Calculated properties

HOCl + GeH(OH)(SiH3)2 → HCl + GeH(OH)(SiH3)(OSiH3) (in water) (undissociated species, c = 1 mol/L, pure H2O as implicit solvent only) was studied in r2SCAN-D4/SMD//B3LYP-D4 (remark: checked against only a few measurements), where its free energy of reaction ΔGr (T = 25 °C) equals -355.7 kJ mol⁻¹.
A Zr_La-Y_La pair in A-type lanthana (charge 0, spin 1/2, about Cs symmetry, nucleus: Zr with 5 O at 2.06 to 2.13 Å, part of the defect and with the most spin) was studied in HSE06 hybrid DFT (remark: this charge is never the stable one; the isotropic part lacks core polarization), where its anisotropic component (A∥ − A_iso)/2 of the ⁹¹Zr hyperfine tensor equals -7.11 MHz.
Within r2SCAN meta-GGA, Si at the Σ9 symmetric tilt grain boundary with [1-10] tilt axis and (114) habit plane in fcc Cu (solute swapped for a Cu atom 0.6 Å from the plane of the boundary, one per 1.08 nm² of boundary area) (remark: this method missed its lab check) is found to have a segregation energy relative to a substitutional site in bulk Cu (negative = favorable segregation) of -0.11 eV.
Within binary-encounter-Bethe (BEB) theory on G0W0 levels//ωB97X-D3(BJ), gaseous MoCp2H2 (name: bis(cyclopentadienyl)dihydridomolybdenum) (remark: not checked against measurements) is found to have a peak total electron-impact ionisation cross-section of 32.6 Å² and a peak position of the electron-impact ionization cross section of 68 eV.
Within r2SCAN meta-GGA, interstitial rhenium (Re_i) diffusion in tantalum hemicarbide (P-3m1, trigonal) is found to have a Bader charge of Re in the lowest-energy configuration of -1.69 e, a Re magnetic moment in the lowest-energy configuration of 0 Bohr magnetons, a relaxation volume in the lowest-energy state of 23.4 Å^3, a shortest Re-Ta distance in the lowest-energy state of 2.43 Å and a shortest Re-C distance in the lowest-energy state of 2.43 Å.
Within r2SCAN meta-GGA, an N vacancy close to the SiO2/GaN interface for the two polar orientations of GaN (3.2 Å into the GaN from interface 2, the N face, (000-1), of GaN against SiO2, at a site bonded to 4 Ga, Fermi level at the VBM of GaN, against N2 molecules) (remark: one site in one model; not converged with the cell's size; not checked against measurements) is found to have a ΔEf, charge state +3 of 0.98 eV and a ΔEf, charge state +2 of 1.33 eV.
an isolated pair of neutral Re and Os atoms (lowest electronic state found, head-on collision, by centre-of-mass energy) was studied in scalar-relativistic Hartree-Fock (remark: not checked against measurements), where its apsis of the collision at 300 eV equals 0.992 Å, its apsis of the collision at 1000 eV equals 0.765 Å and its apsis of the collision at 3000 eV equals 0.582 Å.
Within PBEsol on HSE06 geometries, a F_i-In_Ga pair in wurtzite gallium nitride (charge 0, spin 1/2, about C1 symmetry, nucleus: N with 3 Ga at 1.90 to 1.99 Å and 1 F at 2.19 Å, with the most spin) (remark: this charge is never the stable one) is found to have an a_iso(¹⁴N) of 24.9 MHz, a ¹⁴N anisotropic hyperfine constant b (A∥ = a + 2b) of 35.4 MHz, a ¹⁴N NQCC of 3.49 MHz and an atomic spin population (Voronoi partitioning) of 0.750 electrons.
Within r2SCAN meta-GGA, a Zn atom (neighbours O at 1.98, 2.02 and 2.03 Å; H at 1.69 Å; nearest metal Zn at 2.86 Å; 1.69 Å from the defect) at an O vacancy holding one H (charge -1; as H on metal; the missing O was bonded to 1 Ga and 3 Zn; nearest metals Zn at 1.5 Å, Ga at 1.7 Å, Zn at 2.0 Å, Zn at 2.3 Å and Ga at 3.5 Å) in a-InGaZnO (In:Ga:Zn = 1:3:6) (remark: such values missed their lab check; a learned potential made the glass; metals trap two of the electrons, and in HSE06 such forms are almost never as stable as charge +1) is found to have a ⁶⁷Zn C_Q of 27.0 MHz and an EFG asymmetry parameter η of 0.31.
A H_i-H_i pair in rhombohedral perovskite LAO (charge +2, Ci symmetry, local vibrational mode: the highest of 5, shared by the defect's H and H) was studied in r2SCAN meta-GGA, where its deuterium isotope shift of the vibrational frequency in the harmonic approximation (both defect H atoms replaced by D) equals -934.6 1/cm and its harmonic isotopic frequency ratio ω_H/ωD (D substituted at both H sites of the defect) equals 1.374.
Within DD-PBE0 on HSE06 geometries, the point defect Co_Ga in cubic gallium arsenide (charge -1, spin 3/2, about Td symmetry, nucleus: Co with 4 As at 2.42 Å, part of the defect and with the most spin) (remark: not checked against measurements) is found to have a cobalt-59 electric quadrupole coupling constant eQV_zz/h of 0.00 MHz.
Vacancy-mediated hafnium diffusion in titanium nitride (Fm-3m, cubic) (substitutional on the Ti site, paired with V_Ti) was studied in optB86b-vdW on r2SCAN geometries (remark: the same calculation in r2SCAN missed its lab check), where its activation energy of diffusion at a fixed vacancy concentration equals 4.50 eV.